Computed values

MnFeGa (space group Pnma) was studied in GGA-PBEsol, where its current-weighted electron mean free path at 300 K equals 8.8 nm and its conductivity spin polarization (σ_maj − σ_min)/(σ_maj + σ_min) equals 73 %.
Within GGA-PBEsol, Heusler Co2TiSn (space group Fm-3m) is found to have a current-weighted electron mean free path at 300 K of 7.8 nm and a conductivity spin polarization (σ_maj − σ_min)/(σ_maj + σ_min) of 100 %.